Simulation summary

transition-state theory on r²SCAN+rVV10 predicts that the reaction HfCl4 → HfCl3* + Cl* at a full inhibitor layer of hexafluoroacetylacetone (enol) (bound by Hhfac + OH* → C5HO2F6* + H2O; 2.5 per nm²), less one molecule per cell, on amorphous HfO2 with 6.7 OH per nm² (1.19 nm² cell, gas at 10 Pa) (remark: not checked against measurements; one patch of a glass that a learned potential made; the reference layer relaxed to a lower form; with estimated vibrations) has an Arrhenius activation energy for reaction from the adsorbed state (250 °C) of 0.46 eV, a base-10 logarithm of the Arrhenius A factor for reaction from the adsorbed precursor state in s⁻¹ at 250 °C of 12.0, a log10 of the surface reaction rate constant relative to the adsorbed state, k in s⁻¹, T = 250 °C of 7.5, a log10(k$_{rev}$/s⁻¹) at 250 °C of 4.8 and a lg(r$_f$ / s⁻¹) per site, reverse reaction excluded, T = 250 °C of 4.1. transition-state theory on optB88-vdW//r²SCAN+rVV10 predicts that the reaction MoCl5 → MoCl4* + Cl* at a full inhibitor layer of iodoethane (bound by EtI → C2H5* + I*; 1.7 per nm²) on clean TiN(100) (1.78 nm² slab cell, gas phase at 10 Pa) (remark: not checked against measurements; its electronic state is in doubt; the inhibitors move aside, over an unknown barrier; with estimated vibrations) has an Arrhenius activation energy for reaction from the adsorbed state (400 °C) of 0.95 eV, a log10 of the surface reaction rate constant relative to the adsorbed state, k in s⁻¹, T = 400 °C of 6.1, a log10(k$_{rev}$/s⁻¹) at 400 °C of 7.2 and a lg(r$_f$ / s⁻¹) per site, reverse reaction excluded, T = 400 °C of 4.1.